| Formula | Case | Method | Remark | Largest void radius at 21% strain (measured to the nearest nucleus) [angstrom] | Largest shear offset between neighbouring atoms at 21% strain [angstrom] |
|---|---|---|---|---|---|
| interstitial H at the Σ5 (310)[001] symmetric tilt grain boundary in fcc Cu | one H atom per 0.20 nm² of boundary, pulled along its normal at 0 K with the lateral lattice held, 40-site bicrystal 3.6 Å across at its narrowest with boundaries 12 Å apart, strain counted from the clean bicrystal's length | DFT-r2SCAN | not fully relaxed | 2.7 | 1.6 |